{"compound": "cubic CuBe", "space_group": "Pm-3m", "system": "in tension along [110], other stresses relaxed", "method": "DFT (r2SCAN)", "remark": "past the first instability in r2SCAN", "strain energy at 7.5% tensile strain [meV atom⁻¹]": 35.0, "strain energy at 10% tensile strain [meV atom⁻¹]": 60.7, "strain energy at 12.5% tensile strain [meV atom⁻¹]": 92.2, "strain energy at 15% tensile strain [meV atom⁻¹]": 128.4, "strain energy at 17.5% tensile strain [meV atom⁻¹]": 168.5, "strain energy at 20% tensile strain [meV atom⁻¹]": 211.3}
{"compound": "NbN", "space_group": "Fm-3m", "system": "in shear on (110) along [001], other stresses relaxed", "method": "DFT (r2SCAN)", "remark": "in r2SCAN the structure is unstable, or nearly so, even before it's strained", "energy increase ΔE relative to the unsheared crystal at 15.8% shear strain [meV atom⁻¹]": 60.8, "energy increase ΔE relative to the unsheared crystal at 17.5% shear strain [meV atom⁻¹]": 72.6, "energy increase ΔE relative to the unsheared crystal at 21% shear strain [meV atom⁻¹]": 98.7, "energy increase ΔE relative to the unsheared crystal at 24.5% shear strain [meV atom⁻¹]": 131.3, "energy increase ΔE relative to the unsheared crystal at 28% shear strain [meV atom⁻¹]": 172.7, "energy increase ΔE relative to the unsheared crystal at 31.5% shear strain [meV atom⁻¹]": 226.1}
{"compound": "cubic ZnS", "space_group": "F-43m", "system": "in tension along [110], other stresses relaxed", "method": "DFT (r2SCAN)", "strain energy at 30% tensile strain [meV atom⁻¹]": 281.2, "strain energy at 32.5% tensile strain [meV atom⁻¹]": 308.7}
{"compound": "tetragonal Ru2Al3", "space_group": "I4/mmm", "system": "Os2Al3-type structure, in shear on (010) along [100], other stresses relaxed", "method": "DFT (r2SCAN)", "energy increase ΔE relative to the unsheared crystal at 1.4% shear strain [meV atom⁻¹]": 1.1, "energy increase ΔE relative to the unsheared crystal at 3.5% shear strain [meV atom⁻¹]": 7.1, "energy increase ΔE relative to the unsheared crystal at 7% shear strain [meV atom⁻¹]": 28.2, "energy increase ΔE relative to the unsheared crystal at 10.5% shear strain [meV atom⁻¹]": 62.5, "energy increase ΔE relative to the unsheared crystal at 14% shear strain [meV atom⁻¹]": 108.5, "energy increase ΔE relative to the unsheared crystal at 17.5% shear strain [meV atom⁻¹]": 164.6}
{"compound": "cubic In2O3", "space_group": "Ia-3", "system": "bixbyite-type structure, in shear on (011) along [1-11], other stresses relaxed", "method": "DFT (r2SCAN)", "energy increase ΔE relative to the unsheared crystal at 1.4% shear strain [meV atom⁻¹]": 0.5, "energy increase ΔE relative to the unsheared crystal at 3.5% shear strain [meV atom⁻¹]": 3.2, "energy increase ΔE relative to the unsheared crystal at 7% shear strain [meV atom⁻¹]": 12.8, "energy increase ΔE relative to the unsheared crystal at 10.5% shear strain [meV atom⁻¹]": 28.6, "energy increase ΔE relative to the unsheared crystal at 14% shear strain [meV atom⁻¹]": 50.5, "energy increase ΔE relative to the unsheared crystal at 17.5% shear strain [meV atom⁻¹]": 78.1}
{"compound": "cubic PtAl2", "space_group": "Fm-3m", "system": "fluorite-type structure, in compression along [111], other stresses relaxed", "method": "DFT (r2SCAN)", "strain energy at 0.8% compressive strain [meV atom⁻¹]": 0.5, "strain energy at 2% compressive strain [meV atom⁻¹]": 2.9, "strain energy at 4% compressive strain [meV atom⁻¹]": 11.8, "strain energy at 6% compressive strain [meV atom⁻¹]": 27.9}
{"compound": "cubic Al3Sc", "space_group": "Pm-3m", "system": "L12 structure, in tension along [221], other stresses relaxed", "method": "DFT (r2SCAN)", "strain energy at 15% tensile strain [meV atom⁻¹]": 132.6, "strain energy at 17.5% tensile strain [meV atom⁻¹]": 163.9, "strain energy at 20% tensile strain [meV atom⁻¹]": 195.2, "strain energy at 22.5% tensile strain [meV atom⁻¹]": 210.3}
{"compound": "tetragonal IrO2", "space_group": "P42/mnm", "system": "rutile-type structure, in shear on (110) along [001], other stresses relaxed", "method": "DFT (r2SCAN)", "remark": "past the first instability in r2SCAN", "energy increase ΔE relative to the unsheared crystal at 31.5% shear strain [meV atom⁻¹]": 363.3, "energy increase ΔE relative to the unsheared crystal at 33.9% shear strain [meV atom⁻¹]": 415.8, "energy increase ΔE relative to the unsheared crystal at 35% shear strain [meV atom⁻¹]": 441.6, "energy increase ΔE relative to the unsheared crystal at 36.8% shear strain [meV atom⁻¹]": 480.1, "energy increase ΔE relative to the unsheared crystal at 38.5% shear strain [meV atom⁻¹]": 486.7}
{"compound": "SiC", "space_group": "P63mc", "system": "6H polytype, in tension along [0001], other stresses relaxed", "method": "DFT (r2SCAN)", "strain energy at 15% tensile strain [meV atom⁻¹]": 300.6, "strain energy at 15.7% tensile strain [meV atom⁻¹]": 321.0, "strain energy at 16.2% tensile strain [meV atom⁻¹]": 339.0, "strain energy at 16.9% tensile strain [meV atom⁻¹]": 358.1, "strain energy at 17.5% tensile strain [meV atom⁻¹]": 376.5}